Q: What does DFT (r2SCAN) give for Sc₃RhPdPtGa₃ in P6̄?
A: The reflection dip wavelength λ_dip is 460 nm and the reflectance at the dip minimum is 44 %.

Q: What does r²SCAN+rVV10 give for C₂₄H₂₆N₄Ni₂O₁₆ in P1̄?
A: The N 2p electron count per atom (filled states) is 3.0, the occupied N 2p band center relative to the valence band maximum is -6.13 eV, the H 1s electron count per atom (filled states) is 0.5, the occupied H 1s band center relative to the valence band maximum is -6.91 eV, the Ni 3d electron count per atom (filled states) is 8.2 and the occupied Ni 3d band center relative to the valence band maximum is -1.68 eV.

Task: estimate the DFT (r2SCAN) result for hafnium dodecaboride in Fm3̄m.
Answer: C11 444 GPa, C12 141 GPa and C44 266 GPa

Experiment gives UO2(OH)2 (Cmce) a density of 6.73 g/cm³ (α).
Q: What does r²SCAN+rVV10 give for α-uranyl dihydroxide?
A: The G-modulus is 29.5 GPa, the E is 77.0 GPa, the ν is 0.31, the calculated density is 6.87 g/cm3, the bulk modulus of elasticity is 64.9 GPa and the universal anisotropy factor AU is 3.8.

Task: estimate the DFT (r2SCAN) result for Ba₂Mg₃Sn₄ in C2/m.
Answer: average Bader volume per Ba atom 30.3 Å^3, average Bader volume per Mg atom 8.9 Å^3 and average Bader volume per Sn atom 47.1 Å^3

Task: estimate the DFT (r2SCAN) result for CdFePa₂O₈ in I4̄.
Answer: m*_DOS (electrons) 9.4 mₑ, effective conduction band density of states (300 K) 7.2e+20 cm^-3, energy separation to the next conduction band of the same spin 1.04 eV, hole effective mass mh* 4.5 mₑ, hole density-of-states effective mass 5.7 mₑ and NV (300 K) 3.4e+20 cm^-3

Task: estimate the DFT (r2SCAN) result for TmRh2Si2 in I4/mmm (remark: metallic, and in good metals electrons carry most of the heat).
Answer: B/G ratio 1.80, longitudinal sound velocity 5.77 km s⁻¹, transverse elastic wave velocity vt 3.26 km s⁻¹, mean sound velocity vm 3.62 km s⁻¹, Debye temperature 429 K and minimum phonon thermal conductivity 1.1 W m⁻¹ K⁻¹

Q: What does hybrid DFT (HSE06) give for ordered Rb₀.₂₅K₀.₇₅O₂ in I4/mmm?
A: The computed smallest direct band-gap energy Eg,dir is 2.16 eV.

Task: estimate the DFT (r2SCAN) result for CaCrNb₂N₄ in Cmcm.
Answer: calcium electric field gradient (Vzz) 2.51 ×10²¹ V/m², electric field gradient asymmetry η at the calcium nucleus 0.49, unsigned quadrupole coupling constant (QCC) of Ca 2.47 MHz, max. NQR freq. (Ca) 0.517 MHz, chromium electric field gradient (Vzz) 1.97 ×10²¹ V/m² and electric field gradient asymmetry η at the chromium nucleus 0.45

Q: What does DFT (r2SCAN) give for CaLa₂ThN₄ in I4/mmm?
A: The unsigned quadrupole coupling constant (QCC) of La is 6.85 MHz, the max. NQR freq. (La) is 1.47 MHz, the thorium electric field gradient (Vzz) is -19.5 ×10²¹ V/m², the electric field gradient asymmetry η at the thorium nucleus is 0.00, the unsigned quadrupole coupling constant (QCC) of Th is 1466 MHz and the max. NQR freq. (Th) is 440 MHz.

Task: estimate the r²SCAN+rVV10 result for C₁₅H₁₈N₄ in P1̄.
Answer: distance between the nearest carbon and hydrogen atoms 1.08 Å, distance between the nearest carbon and nitrogen atoms 1.33 Å and distance between nearest carbon atoms 1.36 Å

Task: estimate the DFT (r2SCAN) result for Ca₂Ni₃Ge in R3̄m.
Answer: avg. Bader charge (Ca) 1.27 e, avg. Bader charge (Ni) -0.61 e and avg. Bader charge (Ge) -0.69 e

Q: What does DFT (r2SCAN) give for Na₂Cd₂O₃ in P2₁/c?
A: The avg. Bader charge (Na) is 0.86 e, the avg. Bader charge (Cd) is 1.11 e and the avg. Bader charge (O) is -1.31 e.

Q: What does DFT (r2SCAN) give for Ho3Tl5 in Cmcm?
A: The CIELAB lightness L* is 82, the CIE a* is 1, the CIELAB yellow-blue coordinate b* is 2 and the C* (CIELAB color) is 2.

Q: What does DFT (r2SCAN) give for Y₃Ag₂Sn₄ in C2/m?
A: The ε′(633 nm) is 5.6 and the dielectric loss factor ε″ at 633 nm wavelength is 22.

Q: What does r²SCAN+rVV10 give for Ag₃OsBr₉ in Cc?
A: The net magnetization is 0.0 Bohr magnetons per atom.